First-principles data

DFT (r2SCAN) gives CsCr₃V₂Se₈ [C2/m, No. 12] an electron mass (at 3° from [10−1]) of 0.95 m_e, an electron mass (at 25° from the normal to the ab plane) of 2.6 m_e and an electron mass (along b) of 3.7 m_e.

r2SCAN+U predicts that Ag3Fe(AsO4)2 [C2/m] has an electron mass (at 13° from [10−1]) of 0.35 m_e, an electron mass (at 2° from [101]) of 0.36 m_e and an electron mass (along b) of 0.43 m_e.

r2SCAN+rVV10 gives Na₃UGe₂Se₆ [C2/m, No. 12] an electron mass (along b) of 5.4 m_e, an electron mass (at 18° from a) of 11 m_e and an electron mass (at 18° from the normal to the ab plane) of 25 m_e.

r2SCAN+rVV10 gives SrGeS3 [C2/m] an electron mass (normal to the bc plane) of 0.69 m_e, an electron mass (along b) of 0.88 m_e and an electron mass (along c) of 1.5 m_e.

r2SCAN+rVV10 predicts that Tl2PbUSe4 [P2/m] has an electron mass (at 3° from [10−1]) of 0.73 m_e, an electron mass (along b) of 2.5 m_e and an electron mass (along [101]) of 9.8 m_e.

In the lab, As2Te3 (C2/m) shows an electron mass of 0.36 m_e (300 K). r2SCAN+rVV10 predicts that α-arsenic tritelluride [C2/m, No. 12] has an electron mass (along b) of 0.093 m_e, an electron mass (at 17° from the normal to the ab plane) of 0.30 m_e and an electron mass (at 17° from a) of 0.67 m_e.

DFT (r2SCAN) gives ScInS2 [P63/mmc] an electron mass (in the ab plane) of 0.48 m_e and an electron mass (along c) of 0.72 m_e.

r2SCAN+rVV10 predicts that MnSiS₄ [C2/m, No. 12] has an electron mass (along b) of 0.44 m_e, an electron mass (at 18° from [10−1]) of 0.73 m_e and an electron mass (at 27° from [101]) of 2.3 m_e.

DFT (r2SCAN) gives SrHf(PO₄)₂ [C2/m, No. 12] an electron mass (along b) of 0.96 m_e, an electron mass (at 11° from c) of 2.8 m_e and an electron mass (at 11° from the normal to the bc plane) of 5.9 m_e.

r2SCAN+rVV10 predicts that Cs4CaBr6 [R-3c] has an electron mass (in the ab plane) of 0.42 m_e and an electron mass (along c) of 0.39 m_e.

r2SCAN+rVV10 gives C₁₈H₂₆MgN₈O₁₀S₂ [P1̄, No. 2] an electron mass (at 15° from the normal to the ac plane) of 2.6 m_e and an electron mass (at 15° from a) of 5.3 m_e.

DFT (r2SCAN) predicts that AgRhF₄ [Cmmm, No. 65] has an electron mass (along b) of 3.5 m_e and an electron mass (along c) of 4.4 m_e.